a-InGaZnO4 obtained at a quenching rate of 3 K ps⁻¹, In atom (with a share of the trapped electrons; neighbours O at 2.11, 2.21, 2.23 and 2.35 Å; nearest metal Zn at 2.58 Å; 2.5 Å from the defect) at interstitial H (charge -1; as a hydroxyl; nearest metals In at 2.5 Å, In at 2.5 Å, In at 2.7 Å, Zn at 2.8 Å and Zn at 2.8 Å) / r²SCAN (remark: a learned potential made the glass; it may ionize in a larger cell; metals trap two of the electrons, and in HSE06 such forms are almost never as stable as charge +1; includes a lasting rearrangement of the glass) / excess s-electron population in the atomic sphere over that of the same atom in the absence of the defect: 0.17
otherwise bare Y2O3(111) slab in the bixbyite structure carrying 1.5 adsorbed HCl per nm², 1.94 nm² cell / r2SCAN+rVV10 / n_bb,broken per simulation cell: 0.0
N-bound WCl4 fragment from the reaction of WCl5 with surface N-H (byproduct HCl) on amorphous Si3N4 having 4.3 NH2 and 4.3 NH per nm², H2 adsorbed, 1.16 nm² cell / transition-state theory on ωB97M-V//r2SCAN+rVV10 (remark: not checked against measurements; one patch of a glass that a learned potential made; the slab has a lower form) / lg(k_des/s⁻¹), molecular desorption, T = 250 °C: 13.0 / lg(k_des/s⁻¹), molecular desorption, T = 350 °C: 13.0 / lg(k_des/s⁻¹), molecular desorption, T = 450 °C: 13.0
AlN(10-10), with one OH on each top Al and one H on each top N, after adsorbing 6.5 HCl per nm², 0.93 nm² cell / HSE06//r2SCAN+rVV10 (remark: a rebuilt layer, which a real surface needn't reach; the starting surface has a lower form) / vacuum-referenced VBM of the slab's upper half: -7.24 eV / LUMO level of the upper half of the slab relative to vacuum: -1.84 eV
gas-phase reaction SiCpMe3 → SiMe3 + Cp / a collision-limit estimate on PBE0-D3(BJ) (remark: not checked against measurements) / log10 of the upper limit to the high-pressure-limit rate constant (s⁻¹) at 200 °C: -14.1 / log10 of the upper limit to the high-pressure-limit rate constant (s⁻¹) at 300 °C: -8.3 / log10 of the upper limit to the high-pressure-limit rate constant (s⁻¹) at 400 °C: -4.1
gas-phase DEA reaction TiOBr2 + e⁻ → TiBr2⁻ + O / B2GP-PLYP-D3(BJ)//ωB97X-D3(BJ) (remark: not checked against measurements; a ground state's spin is unsure) / thermodynamic threshold energy at 0 K: 5.49 eV
shorted metal-ferroelectric-metal structure of Pca2_1 Hf0.5Zr0.5O2(001) with W(110) as top and bottom electrodes, 8 cation planes thick, ordered alloy, bcc W strained to fit the film, abrupt single-domain model, polarization counted from cubic fluorite, with Y in place of all the outermost cations and 1/2 O removed for each outermost cation at its top interface, polarized away from the top interface, planes counted from the interface that the polarization points away from / r2SCAN+rVV10 (remark: not checked against measurements) / mean Bader charge per cation in cation plane 7: 2.67 e / mean Bader charge per cation in cation plane 8: 2.31 e
alpha-quartz silica, S_O–Na_i center, charge -1 / r²SCAN / net Bader charge of one oxygen atom located 3.3 Å from the centre of the defect: -1.64 e / net Bader charge of one oxygen atom located 3.5 Å from the centre of the defect: -1.64 e / net Bader charge of one oxygen atom located 3.8 Å from the centre of the defect: -1.64 e / net Bader charge of one oxygen atom located 4.1 Å from the centre of the defect: -1.64 e / net Bader charge of one oxygen atom located 4.4 Å from the centre of the defect: -1.65 e / net Bader charge of one silicon atom located 4.4 Å from the centre of the defect: 3.03 e